Computed values

When substitutional Ca on the Ga site (CaGa) in GaN (charge 0, spin 1/2, about Cs symmetry, nucleus: Ga with 4 N at 1.92 to 1.98 Å, 1.98 Å from the atom with the most spin) is calculated with HSE06 (remark: the isotropic part lacks core polarization), the gallium-69 hyperfine parameter along the principal axis of weakest coupling is -79.5 MHz, the ⁶⁹Ga principal hyperfine coupling constant (second largest in magnitude) is -83.3 MHz and the principal value of A(⁶⁹Ga) with the greatest magnitude is -87.5 MHz.

We ran HSE06 on a Ga vacancy (VGa) in monoclinic Ga2O3 (charge +1, spin 1, on the Ga site with 4 O at a mean 1.84 Å, about C1 symmetry, nucleus: Ga with 6 O at 1.91 to 2.17 Å, 8.55 Å from the atom with the most spin) (remark: a lower, rearranged state exists; the state is in doubt; the isotropic part lacks core polarization) and found that its gallium-69 hyperfine parameter along the principal axis of weakest coupling is -9.38 MHz, its ⁶⁹Ga principal hyperfine coupling constant (second largest in magnitude) is -11.3 MHz and its principal value of A(⁶⁹Ga) with the greatest magnitude is -11.4 MHz.

We ran HSE06 on the N–S complex (NP–SP) in GaP (charge 0, spin 1/2, about Cs symmetry, nucleus: Ga with 3 P at 2.34 to 2.35 Å and 1 S at 2.40 Å, 4.31 Å from the atom with the most spin) (remark: this charge is never the stable one; the isotropic part lacks core polarization) and found that its gallium-69 hyperfine parameter along the principal axis of weakest coupling is 187 MHz, its ⁶⁹Ga principal hyperfine coupling constant (second largest in magnitude) is 189 MHz and its principal value of A(⁶⁹Ga) with the greatest magnitude is 211 MHz.

We ran HSE06 on the Ga–Ga complex (GaAs–GaAs) in GaAs (charge -1, spin 1/2, about C1 symmetry, nucleus: Ga with 3 As at 2.45 to 2.53 Å and 1 Ga at 2.54 Å, 2.54 Å from the atom with the most spin) (remark: sensitive to the k-mesh; rough, as it's sensitive to the k-mesh; the isotropic part lacks core polarization) and found that its gallium-69 hyperfine parameter along the principal axis of weakest coupling is 93.1 MHz, its ⁶⁹Ga principal hyperfine coupling constant (second largest in magnitude) is 96.3 MHz and its principal value of A(⁶⁹Ga) with the greatest magnitude is 133 MHz.